DFT results

YInS3 (space group P21/m) was studied in DFT-r2SCAN, where its frequency of the softest of the zone-centre optic and cell-doubling modes calculated with r2SCAN equals 31 cm⁻¹.

LiAg3O2 (space group Ibam) (element: Ag) was studied in DFT-r2SCAN, where its frequency of the softest of the zone-centre optic and cell-doubling modes calculated with r2SCAN equals 36 cm⁻¹.

ordered CuAlTe0.5Se1.5 (space group C2) was studied in DFT-r2SCAN, where its frequency of the softest of the zone-centre optic and cell-doubling modes calculated with r2SCAN equals 51 cm⁻¹.